{"compound": "orthorhombic (oIII, Pca2_1) Hf₀.₂₅Zr₀.₇₅O₂ with 4.69% of its oxygen sites left vacant without charge compensation", "system": "stress-free, one quasi-random Zr24Hf8O61 cell, lowest unconstrained path found for polarization reversal in 32 formula units", "method": "r²SCAN+rVV10", "remark": "the saddle is unconfirmed", "volume per cation at the transition state [Å3]": 33.52, "computed band gap (at the transition state) [eV]": 1.27}
{"compound": "non-polar orthorhombic (Pbcn) HfO2 with Y on 12.5% of the cation sites and F on 6.25% of the anion sites", "system": "stress-free, one quasi-random Hf28Y4O60F4 cell", "method": "r²SCAN+rVV10", "volume per cation [Å3]": 36.59}
{"compound": "Y-doped polar orthorhombic ZrO₂ (Pca2₁) with Y on 6.25% of cation sites and charge-compensating vacancies on 1.56% of O sites", "system": "clamped to the polar phase's (111) plane at -3% biaxial strain, in its own lowest orientation, one quasi-random Zr30Y2O63 cell", "method": "r²SCAN+rVV10", "volume per cation [Å3]": 33.21, "in-plane film stress, averaged over the two in-plane directions (tensile > 0) [GPa]": -11.8}
{"compound": "La-doped polar orthorhombic Hf₀.₅Zr₀.₅O₂ (Pca2₁) with La on 12.5% of cation sites and charge-compensating vacancies on 3.12% of O sites", "system": "stress-free, one quasi-random Hf14Zr14La4O62 cell, lowest unconstrained path found for polarization reversal in 32 formula units", "method": "r²SCAN+rVV10", "volume per cation at the transition state [Å3]": 35.18, "computed band gap (at the transition state) [eV]": 3.85}
{"compound": "antipolar o-HfO₂ (Pbca) containing 6.25% Gd and 3.12% Si on a cation basis plus compensating V_O on 1.56% of the O sublattice", "system": "stress-free, one quasi-random Hf29Gd2SiO63 cell", "method": "r²SCAN+rVV10", "volume per cation [Å3]": 33.27}
{"compound": "strontium-doped Hf₀.₅Zr₀.₅O₂, monoclinic P21/c polymorph, 3.12% cation-site substitution, 1.56% of O sites vacant as compensation", "system": "clamped to the polar phase's (111) plane at +1% biaxial strain, in its own lowest orientation, one quasi-random Zr16Hf15SrO63 cell", "method": "r²SCAN+rVV10", "volume per cation [Å3]": 33.37, "in-plane film stress, averaged over the two in-plane directions (tensile > 0) [GPa]": -5.0}
{"compound": "wurtzite Al₀.₇₅Sc₀.₂₅N alloyed with La at 8.33% of the cation sites", "system": "(0001) film at +1% biaxial strain, one quasi-random Al32Sc12La4N48 cell, uniform polarization reversal through the layered hexagonal structure", "method": "r²SCAN+rVV10", "volume per cation at the transition state [Å3]": 22.19, "c/a ratio at the transition state": 1.394, "computed band gap (at the transition state) [eV]": 1.82}
{"compound": "Hf₀.₅Zr₀.₅O₂:(Y,W) in the polar Pca2₁ phase, on 12.5% and 6.25% of cation sites respectively", "system": "stress-free, one quasi-random Hf13Zr13Y4W2O64 cell", "method": "r²SCAN+rVV10", "volume per cation [Å3]": 34.12, "average anion off-centering along the polar direction, relative to the fluorite sites [Å]": 0.270}